Computed values

According to r2SCAN+rVV10//rev-vdW-DF2, *SiH2N(CH3)2 → *N(CH3)2 + *SiH2 on the Si-terminated (110) facet of Mo3Si (remark: not checked against measurements) has an energy of reaction with all species adsorbed separately of 0.33 eV.
According to DFT (PBEsol), oxygen-deficient Y-doped rutile TiO2 (2 Ti-site Y and 1 O vacancy in 8 f.u.) (lowest-energy ordering sampled, (110) thin film, biaxial misfit strain of +2%, Imm2 structure, undistorted rutile axes labeled so that a ≤ b, clamped single domain at 0 K) (remark: the same calculation in r2SCAN+rVV10 missed its lab check; for one orientation of the dopants; undoped rutile TiO2 comes out much too soft) has a mean static relative permittivity of 58.6, an out-of-plane static κ of 14.3, a zero-frequency relative permittivity along a of 57.3, a b-axis static k value of 57.3 and a static dielectric constant along c of 61.2.
According to ωB97M-V//ωB97X-D3(BJ), the gas-phase dissociation Mg(vinyl)2⁺ → Mg(vinyl)⁺ + C2H3 (remark: not checked against measurements) has a dissociation energy at 0 K of 1.32 eV.
According to r2SCAN meta-GGA, a vacancy of C next to a vacancy of Si in 4H-SiC [P63mc] (on the hexagonal site of C and the quasi-cubic site of Si, net spin 0 μB at charge -2 and 1 μB at charge -3) (remark: one charge would lose its carrier to a band; such barriers missed their lab check, and real ones can be far lower) has a classical barrier for electron capture at charge state -2 (configuration-coordinate diagram) of 0.14 eV and a Marcus activation energy for electron capture by the defect in charge state -2 of 0.13 eV.